DFT results

We ran PBEsol on AuCu₂GaS₄ in I4̄2m (ε_biax = +1% in the (001) plane) and found that its reflectance at 589 nm is 5.131 %, its refractive index at 589 nm is 1.526, its extinction coefficient at 589 nm is 0.232, its refractive index at 193 nm is 2.173 and its extinction coefficient at 193 nm is 1.439.
We ran r²SCAN+D3(BJ) on Bi₁₀Te₃ in R3̄m and found that its volume is 35 Å³/atom.
We ran rVV10 on C6H9N3Se2 in P21 (remark: doubtful) and found that its volume is 13 Å³/atom.
When VCu2Ge in I4/mmm (-2% uniaxial strain along [110]) is calculated with r²SCAN, the mean transverse strain is 0.588 %.